Computed values

| Crystal | Symmetry | System | Method | net magnetization [Bohr magnetons per atom] |
|---|---|---|---|---|
| Sr2TiVO6 | P4/mmm | - | SCAN | 0.1 |
| Cs4CaCo3F12 | P1 | - | DFT-r2SCAN | 0.1 |
| In2MnFeO6 | P21/c | - | DFT-r2SCAN | 0.0 |
| EuZnSi | Immm | +0.8% biaxial strain in the (100) plane | DFT-PBEsol | 2.3 |
| Ba2VGaO5 | Ima2 | - | PBE+U | 0.0 |
| TiAlN2 | P3m1 | - | r²SCAN+rVV10 | 0.1 |
| MnFe2PtB2 | Cmm2 | - | DFT-PBE | 0.9 |
| FeNiB | Amm2 | [001] axis strained uniaxially by +1.5% | DFT-PBE | 0.7 |
| MnPtTe2 | Imm2 | (001) biaxial strain, ε = +2.4% | DFT-PBEsol | 0.9 |
| FePb2SbO6 | P4/mmm | 4 GPa | DFT-PBE | 0.5 |
| Mo4AlS8 | F-43m | - | rSCAN | 0.1 |
| Sr3CrMn2O9 | R3m | - | PBE+U | 0.1 |
| MnGa | P213 | - | DFT-PBE | 1.4 |
| FePt2 | P-3m1 | fixed FeCo2 cell | MS2 | 1.0 |
| ScMn6Sn6 | P6/mmm | spins ferromagnetic | LDA (VWN) | 1.0 |
| Co3Pd2Ni3 | Pm | (001) biaxial strain, ε = -1% | DFT-PBE | 1.0 |